{"formula": "YPd", "sg": "No. 63", "case": "averaged over orientations, single crystal with fully diffuse surfaces", "xc": "r2SCAN + a Boltzmann size-effect model", "remark": "not checked against measurements; its bulk resistivity comes from a calculation that missed its lab check", "square-wire resistivity at 295 K and 5 nm linewidth [uOhm cm]": 48.7, "square-wire resistivity at 295 K and 10 nm linewidth [uOhm cm]": 32.8, "square-wire resistivity at 295 K and 20 nm linewidth [uOhm cm]": 24.8, "square-wire resistivity at 295 K and 50 nm linewidth [uOhm cm]": 20.3}
{"formula": "α-cristobalite SiO2(101) with 4.9 Q³ silanols/nm²", "case": "N atom (in C8H26N4Zr; bonded to 2 C and Zr; one of 2 alike) of reacted Zr(NMe2)4 (turned into C8H26N4Zr (with H2 from the slab, on O)), coverage 0.61 per nm²", "xc": "r2SCAN ΔSCF on r2SCAN+rVV10 geometries", "remark": "its lab check passed, but had no case like this; other products may be lower", "N 1s core-level binding energy (CLBE, from the surface's pre-adsorption vacuum level, aligned to one measured peak) [eV]": 403.41}